Simulation summary

* amorphous multicomponent oxide with In, Ga and Zn cations in a mole ratio of 1:4:1, nearest metal to an H on metal at an O vacancy holding two H (charge +2): HSE06 ΔSCF on r²SCAN geometries (remark: not checked against measurements; a learned potential made the glass; some sites include a lasting rearrangement of the glass) scatter (1σ) of the core-level Ga 2p binding-energy shift (over 7 sites where that is Ga) 0.29 eV
* amorphous Ga-Zn oxide (Ga:Zn = 1:5), metal with a share of the trapped electrons at interstitial H (charge -1; with two electrons trapped on metals): LAK ΔSCF on r²SCAN geometries (remark: not checked against measurements; a learned potential made the glass; some sites may ionize in a larger cell; most sites include a lasting rearrangement of the glass; most sites are probably less stable than at charge +1) scatter (1σ) of the core-level Ga 2p binding-energy shift (over 11 sites where that is Ga) 0.28 eV